Calculated properties

When Mg<sub>4</sub>Co<sub>3</sub>IrSn<sub>4</sub> (space group I-42m) is calculated with GGA-PBEsol, the energy of mixing from MgCoSn and MgIrSn in the P4/nmm structure is 3.267 meV/atom and the Poisson's ratio (Hill average) is 0.356.